r2SCAN meta-GGA gives AgCdScSe3 in Cm a lowest optical phonon frequency at Γ (imaginary shown as negative) of 30.25 cm⁻¹.
r²SCAN0 predicts that ZnCd4In2S8 in I-4m2 (remark: doubtful: it includes the strain energy of another functional's geometry) has a ΔH_mix relative to Zn5In2S8 (I-4m2) and Cd5In2S8 (I-4m2) of 5.809 meV atom⁻¹.
SevenNet-l3i5 (machine-learned potential) gives Tl2PdHgCl6 in C2/m a V/N of 32.7 Å3/atom.
rMS-RPBEl predicts that AlAgSeS in P3m1 has an orientationally averaged effective hole mass (harmonic average) of 0.673 m_0.